First-principles data

Formula, Symmetry, System, Functional, Calculated lowest direct bandgap [eV]
LiSbTe2, R-3m, -3% biaxial strain in the (0001) plane, HSE06@PBE, 1.309
GeSi13, R3m, -2% uniaxial strain along [1-100], PBEsol, 1.257